First-principles data

compound & symmetry & case & theory & remark & result \\
\hline
In1 Se2 & - & two-dimensional (2D) nanosheet & HSE06 & - & E$_{vac}$ − E$_{VBM}$ 6.1 eV \\
H2 Na6 Se1 Te1 & Fm$\bar{3}$m & - & MACE-MPA-0 (machine-learned potential) & - & average volume per atom 20 Å³/atom \\
Ba2 Pd3 Sb4 Y1 & C222 & - & HSE06 & - & density of states within about 0.4 eV of the Fermi energy 0.312 states/eV per atom \\
PdTeI & P42/mmc & (001) surface, 5.6 Å film & LDA & - & vacuum work function 5.1 eV \\
Al4 As1 In1 P4 (100) & Imm2 & 7.9 Å film & HSE06 & - & theoretical minimum direct band gap 2.285 eV \\
Cu7 Ga1 Si2 (100) & I4/mmm & 7.9 Å film & LDA & doubtful: it includes the strain energy of another functional's geometry & surface energy σ 1.3 J/m2 \\
Al1 As5 Ga6 P2 & Cm & Si at the Ga position (SiGa) (site 6 of 6), 1 in 12 & r²SCAN & doubtful & substitution energy E$_{sub}$ 1.7 eV \\
Mo2 Te8 V1 W1 & Pmm2 & P at the Te position (P$_\text{Te}$) (site 3 of 4), 1 in 16 & PBEsol+DMFT & - & maximum long-time d-shell magnetic moment in the paramagnetic phase 0.666 Bohr magnetons; maximum instantaneous local moment of a d shell 2.006 Bohr magnetons \\
Ge1 Si7 & R3m & neutral Si on the Ge site (SiGe) (site 1 of 2), 48-atom cell, Ge-rich & MACE-MPA-0 (machine-learned potential) & - & defect formation energy 0.0 eV \\
Al1 In2 P3 (110) & Cmc2$_1$ & 8.0 Å film & r²SCAN+rVV10 & - & surface energy σ 0.8 J/m2 \\
I1 In1 Te1 & C2/m & neutral Te on the I site (TeI), 36-atom cell & rev-vdW-DF2 & - & total spin moment m$_s$ of the cell 1.006 Bohr magnetons; maximum spin magnetic moment on a single atom 0.389 Bohr magnetons \\
SbSeCl & - & Br substituting for Cl in a sheet, 1 in 12 & r²SCAN+D3(BJ) & doubtful & electron affinity χ 4.4 eV \\
S1 Sc2 Se1 (11$\bar{2}$0) & P6$_3$/mmc & 9.2 Å film & SCAN+rVV10 & doubtful: it includes the strain energy of another functional's geometry & surface energy σ 1.3 J/m2 \\
HfPtAl & P-62c & neutral Pt vacancy (10-fold site), 36-atom cell & r²SCAN & - & density of states within about 0.4 eV of the Fermi energy 0.393 states/eV per atom \\
Al4 Cu3 Pt1 & Im$\bar{3}$m & - & r²SCAN & - & average volume per atom 13 Å³/atom \\
CoCuSn4 & P4/mmm & (101) surface, 3.6 Å film & PBEsol+SOC & - & net spin moment 0.2 μ_B/atom \\
Br1 Cs1 F2 Sn1 & Cm & neutral vacancy on the F sublattice (VF), 35-atom cell & PBEsol & doubtful & maximum spin magnetic moment on a single atom 0.103 Bohr magnetons \\
Al4 Nb1 Ru5 & P4/mmm & - & r²SCAN & - & density of states within about 0.2 eV of the Fermi energy 0.571 states/eV per atom \\
C1 Sc4 Se3 & Cmmm & Y at the Sc position (YSc) (12-fold site), 1 in 16 & PBEsol & - & density of states within about 0.4 eV of the Fermi energy 0.353 states/eV per atom \\
Zr8Au & I4/mmm & (001) surface, 8.4 Å film & EAM (force field) & - & surface energy σ 1.3 J/m2 \\
Pd1 Ti1 Zr1 & I4mm & Hf at the Ti position (HfTi), 1 in 9 & r²SCAN & - & substitution energy E$_{sub}$ -0.1 eV \\
Zr2PtGa3 & P63/mmc & neutral B interstitial, 36-atom cell, from the pure elements & r²SCAN+SOC & doubtful: it includes the strain energy of another functional's geometry & defect formation energy 1.8 eV \\
Al2 Pd1 Zr2 (100) & P4/mbm & 9.7 Å film & PBEsol & - & surface energy σ 2.0 J/m2 \\
Ag1 As1 Na2 S4 & I$\bar{4}$ & - & HSE06 & - & theoretical widest gap in the density of states around E$_F$ 2.253 eV; theoretical electronic gap between occupied and empty levels 2.253 eV \\